Computed values

With r2SCAN+rVV10, we obtain for FeAuSe2 [I-42d] a highest hole effective mass in any crystal direction of 0.87 mₑ, an energy separation between the highest and second-highest valence bands at the VBM k-point of 0.12 eV, a closest approach in energy of the next band to the lowest conduction band in the vicinity of the CBM of 0.11 eV and a closest approach in energy of the top valence band to the next lower band around the VBM of 0.03 eV.
With GGA-PBEsol, we obtain for Rh2YbGe2 [#139] a ρ_max/ρ_min over crystal directions of 2.06, a lowest principal resistivity ρ_min at 300 K (phonon scattering only) of 8.44 uOhm cm, an electrical resistivity of a square nanowire 8 nm wide at 300 K of 19.5 uOhm cm, a Drude relaxation time at 300 K of 25.6 fs, a ħω_p (PBEsol) of 3.85 eV and a phonon contribution to the electrical resistivity at 77 K (Ziman formula) of 2.20 uOhm cm.
With r²SCAN, we obtain for Al3Ga2Sc [#123] a formation energy of -0.31 eV per atom.
With r²SCAN, we obtain for spinel titanium(IV) sulfide a net spin moment of 0.00 Bohr magnetons per atom.